{"compound": "bare (100) face of TiN", "system": "reaction LaCp3 → C15H14La* + H* (by C-H scission, with the H going to the surface's N; LaCp3 = tris(cyclopentadienyl)lanthanum), 1.16 nm² surface unit cell, gas-phase pressure of 10 Pa", "method": "transition-state theory on optB88-vdW//r2SCAN+rVV10", "remark": "r2SCAN+rVV10 missed its lab check on sticking probabilities; with estimated vibrations", "log10 of the first-order rate constant for reaction of the adsorbed species, in s⁻¹, at 250 °C": 6.9}
{"compound": "bare Cu(111)", "system": "reaction Ru(dmpd)2 → C14H21Ru* + H* (by C-H scission; Ru(dmpd)2 = bis(2,4-dimethylpentadienyl)ruthenium), 1.48 nm² cell", "method": "optB88-vdW//r2SCAN+rVV10", "remark": "not checked against measurements", "energy of the adsorbed products relative to the separated reactants [eV]": -0.17}